DFT results

Task: estimate the r2SCAN+rVV10 result for face-centered cubic Pb (100) on a cubic HfN (100) substrate.
Answer: W_sep 1.31 J m⁻², smallest cross-interface atomic separation 2.69 Å and ΔΦ (Pb relative to HfN) 1.64 eV

Task: estimate the r2SCAN+rVV10 result for hexagonal C (0001) on a hexagonal AuSn (0001) substrate.
Answer: W_sep 0.42 J m⁻², smallest cross-interface atomic separation 3.33 Å and ΔΦ (C relative to AuSn) -0.28 eV

Task: estimate the r2SCAN+rVV10 result for the NiAl (110)/diamond-structured C (110) interface (remark: this method failed its lab check).
Answer: W_sep 3.87 J m⁻², metal–substrate work of adhesion W_a (not exceeding 2σ_metal) 3.87 J m⁻² and contact angle (CA) 20 deg

Q: What does r2SCAN+rVV10 give for rhombohedral InSe (0001) on a tetragonal BaTiO3 (100) substrate?
A: The W_sep is 0.33 J m⁻², the smallest cross-interface atomic separation is 3.08 Å and the interface dipole is -0.25 eV.

Task: estimate the r2SCAN+rVV10 result for Cu(001) on Ga-ended Ti2GaC(0001) (211 MAX structure).
Answer: W_sep 3.23 J m⁻², metal–substrate work of adhesion W_a (not exceeding 2σ_metal) 3.23 J m⁻², contact angle (CA) 53 deg and interlayer distance at the interface 1.87 Å

Q: What does r2SCAN+rVV10 give for Cmc21 HfGeTe4(010) on R-3m Ge4As2Te7(0001)?
A: The W_sep is 0.21 J m⁻², the smallest cross-interface atomic separation is 3.48 Å and the interface dipole is 0.01 eV.

Task: estimate the r2SCAN+rVV10 result for Pm-3m NbIr3(110) on Fm-3m NiSi2(110).
Answer: W_sep 4.93 J m⁻², smallest cross-interface atomic separation 2.49 Å and ΔΦ (NbIr3 relative to NiSi2) 0.01 eV

Task: estimate the r2SCAN+rVV10 result for rhombohedral GeTe (11-20) on a chalcopyrite CuInTe2 (001) substrate.
Answer: W_sep 0.48 J m⁻², smallest cross-interface atomic separation 2.70 Å and interface dipole -0.54 eV

Task: estimate the r2SCAN+rVV10 result for monoclinic SrNb2O6 (010) on a cubic Ge (110) substrate.
Answer: W_sep 0.91 J m⁻², smallest cross-interface atomic separation 1.92 Å and interface dipole -1.29 eV

Q: What does r2SCAN+rVV10 give for trigonal ZrSe2 (0001) on a cubic SnTe (100) substrate?
A: The W_sep is 0.41 J m⁻², the smallest cross-interface atomic separation is 3.31 Å and the interface dipole is 1.04 eV.

Task: estimate the r2SCAN+rVV10 result for the Pb (111)/Hf-terminated SrHfO3 (101) interface (remark: this method failed a lab check: a work of adhesion's change between two substrates).
Answer: W_sep 0.60 J m⁻², metal–substrate work of adhesion W_a (not exceeding 2σ_metal) 0.60 J m⁻² and contact angle (CA) 74 deg

Q: What does r2SCAN+rVV10 give for I41/a BaMoO4(001) on P63/mmc WSe2(0001)?
A: The W_sep is 0.30 J m⁻², the smallest cross-interface atomic separation is 3.11 Å and the interface dipole is -0.01 eV.

Task: estimate the r2SCAN+rVV10 result for orthorhombic HfSi (001) on a monoclinic Gd3BiO3 (001) substrate (remark: this method failed a lab check: work of separation).
Answer: W_sep 1.88 J m⁻²

Q: What does r2SCAN+rVV10 give for P4/mmm TiAlN2(001) [rock salt (100)] on Imm2 SrSi6N8(100) (remark: this method failed a lab check: work of separation)?
A: The W_sep is 2.53 J m⁻².

Task: estimate the r2SCAN+rVV10 result for Im-3m Nb(100) on Pnma Ba3GeO(010) (remark: this method failed a lab check: work of separation).
Answer: W_sep 1.26 J m⁻²

Q: What does r2SCAN+rVV10 give for cubic ZnAl2O4 (100) on a matlockite-type NdOCl (001) substrate?
A: The W_sep is 1.56 J m⁻², the smallest cross-interface atomic separation is 2.35 Å and the interface dipole is 0.76 eV.

Q: What does r2SCAN+rVV10 give for tetragonal YSi2 (001) on a monoclinic ZnAs2 (100) substrate (remark: this method failed a lab check: work of separation)?
A: The W_sep is 0.97 J m⁻².

Task: estimate the r2SCAN+rVV10 result for the Ag (111)/β-silicon nitride-structured Si3N4 (10−10) interface (remark: this method failed its lab check).
Answer: W_sep 1.50 J m⁻², metal–substrate work of adhesion W_a (not exceeding 2σ_metal) 1.50 J m⁻² and contact angle (CA) 78 deg

Q: What does r2SCAN+rVV10 give for full-Heusler Co2MnAl (100) on an orthorhombic AlO2H (100) substrate (remark: this method failed a lab check: work of separation)?
A: The W_sep is 0.84 J m⁻².

Task: estimate the r2SCAN+rVV10 result for tetragonal Ca2ZnN2 (110) on a monoclinic BiVO4 (110) substrate.
Answer: W_sep 1.40 J m⁻², smallest cross-interface atomic separation 2.19 Å and interface dipole -0.43 eV

Q: What does r2SCAN+rVV10 give for cubic LaSn3 (100) on an orthorhombic VB (010) substrate?
A: The W_sep is 3.56 J m⁻², the smallest cross-interface atomic separation is 2.64 Å and the ΔΦ (LaSn3 relative to VB) is 0.56 eV.

Task: estimate the r2SCAN+rVV10 result for cubic Ir (110) on a eulytine-type Bi4Ge3O12 (110) substrate (remark: this method failed a lab check: work of separation).
Answer: W_sep 1.87 J m⁻²

Task: estimate the r2SCAN+rVV10 result for orthorhombic Rb2Se3 (110) on a rhombohedral MoS2 (0001) substrate.
Answer: W_sep 0.23 J m⁻², smallest cross-interface atomic separation 2.98 Å and interface dipole -0.68 eV

Q: What does r2SCAN+rVV10 give for I-42m NiSi3P4(101) on P63/mmc MnTe(10-12)?
A: The W_sep is 1.06 J m⁻², the smallest cross-interface atomic separation is 2.38 Å and the interface dipole is 0.55 eV.

Task: estimate the r2SCAN+rVV10 result for B2 HoHg (110) on a body-centered cubic V (110) substrate.
Answer: W_sep 3.07 J m⁻², smallest cross-interface atomic separation 2.73 Å and ΔΦ (HoHg relative to V) -1.19 eV

Q: What does r2SCAN+rVV10 give for P42/mnm CrO2(101) on R-3m TlBiTe2(0001) (remark: this method failed a lab check: work of separation)?
A: The W_sep is 0.53 J m⁻².

Q: What does r2SCAN+rVV10 give for tetragonal CoGa3 (001) on a chalcopyrite CuAlTe2 (001) substrate (remark: this method failed a lab check: work of separation)?
A: The W_sep is 2.09 J m⁻².

Q: What does r2SCAN+rVV10 give for the Ni (111)/SrMoO4 (001) interface (remark: this method failed a lab check: a work of adhesion's change between two substrates)?
A: The W_sep is 0.80 J m⁻², the metal–substrate work of adhesion W_a (not exceeding 2σ_metal) is 0.80 J m⁻² and the contact angle (CA) is 132 deg.

Q: What does r2SCAN+rVV10 give for the Ir (001)/PtCoO2 (11−20) interface?
A: The W_sep is 3.03 J m⁻², the metal–substrate work of adhesion W_a (not exceeding 2σ_metal) is 3.03 J m⁻², the contact angle (CA) is 98 deg and the interlayer distance at the interface is 2.03 Å.

Task: estimate the r2SCAN+rVV10 result for the Mo (110)/NiSi (011) interface (remark: this method failed its lab check).
Answer: W_sep 3.90 J m⁻², metal–substrate work of adhesion W_a (not exceeding 2σ_metal) 3.90 J m⁻² and contact angle (CA) 81 deg

Q: What does r2SCAN+rVV10 give for the W (110)/TaN-terminated ε-TaN-structured TaN (11−21) interface?
A: The W_sep is 3.61 J m⁻², the metal–substrate work of adhesion W_a (not exceeding 2σ_metal) is 3.61 J m⁻², the contact angle (CA) is 94 deg and the interlayer distance at the interface is 2.02 Å.

Q: What does r2SCAN+rVV10 give for cubic TmAu (110) on a monoclinic La2SiO5 (100) substrate (remark: this method failed a lab check: work of separation)?
A: The W_sep is 1.31 J m⁻².